SnRbCl3 (No. 11); DFT (PBEsol) (remark: doubtful); hole effective mass (harmonic mean over directions) 0.929 mₑ
cubic FeAgCs2Cl6; DFT (r2SCAN) (remark: not the ground state; doubtful); hole effective mass (harmonic mean over directions) 0.718 mₑ
GdSI (No. 59), nanosheet, 1L; HSEsol; hole effective mass (harmonic mean over directions) 0.430 mₑ; largest single-site spin moment (m_max) 7.017 Bohr magnetons
ordered In0.5Ga0.5F3 (No. 148); DFT (PBEsol) (remark: doubtful); hole effective mass (harmonic mean over directions) 3.413 mₑ
BaPbO2 (Pmc21); r²SCAN+D3(BJ) (remark: doubtful); hole effective mass (harmonic mean over directions) 0.520 mₑ
YIn5O9 (Cm); DFT (PBEsol); hole effective mass (harmonic mean over directions) 1.276 mₑ
Rb2NaAs (P63/mmc); DFT (r2SCAN); hole effective mass (harmonic mean over directions) 0.998 mₑ
Cu3La3Mg3As5P (No. 157); DFT (PBEsol); hole effective mass (harmonic mean over directions) 0.327 mₑ; mixing enthalpy with respect to P3m1 MgLaCuP2 and P3m1 MgLaCuAs2 4.416 meV atom⁻¹
CaZnPH (P63mc); DFT (PBEsol); hole effective mass (harmonic mean over directions) 0.391 mₑ; isotropic shear modulus μ (Hill approximation) 50.20 GPa; E_VRH 120.2 GPa; elastic stiffness coefficient c11 144.4 GPa; elastic stiffness coefficient c12 38.68 GPa
SnInTe (No. 166); HSE06+D3(BJ) (remark: doubtful: the gap is so narrow that the bands may be inverted); hole effective mass (harmonic mean over directions) 0.068 mₑ
CdAt2 (No. 164); DFT (PBEsol); hole effective mass (harmonic mean over directions) 0.545 mₑ
Ba4SbTe2Br (No. 139); SCAN; hole effective mass (harmonic mean over directions) 0.419 mₑ
Pd2GeO6 (No. 12), nanosheet, layer count 2; DFT (PBEsol); hole effective mass (harmonic mean over directions) 2.382 mₑ
Zn2CdPbSe4 (No. 82); vdW-DF2; hole effective mass (harmonic mean over directions) 0.711 mₑ
ScSbO4 (No. 14); DFT (LDA); hole effective mass (harmonic mean over directions) 1.793 mₑ
ScSCl (Pmmn); HSE06+D3 (remark: doubtful); hole effective mass (harmonic mean over directions) 0.636 mₑ
scheelite-type YAsO4; DFT (r2SCAN) (remark: doubtful); hole effective mass (harmonic mean over directions) 1.947 mₑ
BaTa2O6 (C2/m); SG4 (remark: doubtful); hole effective mass (harmonic mean over directions) 1.325 mₑ
La3Ba3As2PSe3 (No. 8); DFT (PBEsol); hole effective mass (harmonic mean over directions) 0.494 mₑ; isotropic shear modulus μ (Hill approximation) 30.80 GPa; E_VRH 77.44 GPa; highest zone-center phonon frequency of the computed cell 208.1 cm^-1; mixing enthalpy with respect to R3m BaLaPSe and R3m BaLaAsSe 0.644 meV atom⁻¹; ν (Hill average) 0.257
Li2SiF6 (No. 150); DFT (PBEsol) (remark: doubtful); hole effective mass (harmonic mean over directions) 4.619 mₑ
Hg2MgSSe2 (No. 36); r²SCAN+SOC; hole effective mass (harmonic mean over directions) 0.259 mₑ
KRb2Ag3O6 (P2/m); r²SCAN-L (remark: doubtful); hole effective mass (harmonic mean over directions) 1.772 mₑ
ordered Pb4MgTe0.5S2.5Se2 (No. 38); DFT (r2SCAN); hole effective mass (harmonic mean over directions) 0.250 mₑ
ordered MgZnSn0.5Si0.5O4 (No. 12); DFT (PBEsol) (remark: doubtful); hole effective mass (harmonic mean over directions) 1.463 mₑ